Calculated properties

At the r2SCAN+rVV10 level, Nb6NiPt in Pm-3 shows a density of states within about 0.2 eV of the Fermi energy of 1.092 states/eV per atom.
According to r2SCAN meta-GGA, orthorhombic MnB$_4$ (manganese tetraboride) in Pnnm, no. 58 has a density of states within about 0.2 eV of the Fermi energy of 0.117 states/eV per atom, a spin polarization near the Fermi level of -2.05 % and a maximum local spin moment of 0.739 μB.
According to r2SCAN meta-GGA, orthorhombic CoNi$_2$Ru in Imm2, no. 44 (+0.75% uniaxial deformation along [001]) has a density of states within about 0.2 eV of the Fermi energy of 0.901 states/eV per atom, a mean magnitude of the group velocity on the Fermi surface of 2.991 10⁵ m/s, a spin polarization near the Fermi level of -53.68 % and a maximum local spin moment of 1.880 μB.
According to r2SCAN meta-GGA, orthorhombic AlNb$_2$Ru$_5$ in Pmmm, no. 47 has a density of states within about 0.2 eV of the Fermi energy of 0.850 states/eV per atom.
According to AM05, Zr3Ta3In2 in I4mm (on the lattice of Ta3Nb3In2) has a density of states within about 0.2 eV of the Fermi energy of 0.747 states/eV per atom.
According to r2SCAN meta-GGA, tetragonal GaRu$_2$Sc$_3$ in P4/mmm, no. 123 (ε$_{biax}$ = -1% in the (001) plane) has a density of states within about 0.2 eV of the Fermi energy of 0.460 states/eV per atom, an elastic strain energy of 2.147 meV per atom and a half-trace of the in-plane stress tensor (compression negative) of -2.215 GPa.
At the DFT (PBEsol) level, Gd3Co2Zn in P4/mmm (on the lattice of Lu3Co2Zn) shows a density of states within about 0.2 eV of the Fermi energy of 0.698 states/eV per atom, a spin polarization near the Fermi level of 9.16 %, a G$_H$ of 36.26 GPa, a Young's modulus E in the Hill approximation of 98.18 GPa, a C$_{11}$ of 163.7 GPa and a C$_{12}$ of 93.90 GPa.
Experimentally, TiAl3 (I4/mmm) has a Young's modulus of 217 GPa. Experimentally, TiAl3 (tI8, I4/mmm) has a shear modulus of 93 GPa (polycrystal, average of single-crystal constants). At the DFT-LDA level, L12 titanium trialuminide shows a density of states within about 0.2 eV of the Fermi energy of 0.584 states/eV per atom, a mean magnitude of the group velocity on the Fermi surface of 5.127 10⁵ m/s, a G$_H$ of 78.66 GPa, a Young's modulus E in the Hill approximation of 193.1 GPa, a C$_{11}$ of 207.8 GPa and a C$_{12}$ of 73.11 GPa.
At the HSE03 level, tetragonal AgCoTi$_6$ in I4/mmm, no. 139 shows a density of states within about 0.2 eV of the Fermi energy of 0.852 states/eV per atom.
According to HISS, orthorhombic Al$_2$B$_2$Fe$_2$Pd in Cmmm, no. 65 (ε$_{biax}$ = -2.4% in the (001) plane) has a density of states within about 0.2 eV of the Fermi energy of 0.144 states/eV per atom, a spin polarization near the Fermi level of 0.81 % and a maximum local spin moment of 2.102 μB.
According to DFT (PBEsol), MgCo4In3 in P4/mmm has a density of states within about 0.2 eV of the Fermi energy of 0.474 states/eV per atom.
Experiment gives LaFeO3 (Pnma) an ordered moment of 4.6 μB (for Fe). According to r2SCAN meta-GGA, cubic LaFeO$_3$ (lanthanum iron oxide) in Pm-3m, no. 221 has a density of states within about 0.2 eV of the Fermi energy of 0.299 states/eV per atom, a spin polarization near the Fermi level of -34.35 % and a maximum local spin moment of 3.721 μB.
At the DFT (PBEsol) level, bcc indium metal shows a density of states within about 0.2 eV of the Fermi energy of 0.464 states/eV per atom and a mean magnitude of the group velocity on the Fermi surface of 14.97 10⁵ m/s.
According to DFT-LDA, UPdSb in P63/mmc (remark: doubtful: this method may have relaxed the cell to another structure than the given one) has a density of states within about 0.2 eV of the Fermi energy of 1.466 states/eV per atom.
According to HSE06 hybrid DFT, orthorhombic Co$_3$Mn$_2$Ni$_2$Pt in Pmm2, no. 25 (remark: doubtful: it relaxed to a cell whose proportions differ from the given one's by over 8%) has a density of states within about 0.2 eV of the Fermi energy of 0.207 states/eV per atom, a spin polarization near the Fermi level of -4.61 % and a maximum local spin moment of 4.149 μB.
At the DFT (PBEsol) level, cubic AgIr$_7$ in Fm-3m, no. 225 shows a density of states within about 0.2 eV of the Fermi energy of 1.332 states/eV per atom, a G$_H$ of 170.8 GPa, a Young's modulus E in the Hill approximation of 439.7 GPa, a C$_{11}$ of 506.9 GPa, a C$_{12}$ of 262.6 GPa and a C$_{44}$ of 213.8 GPa.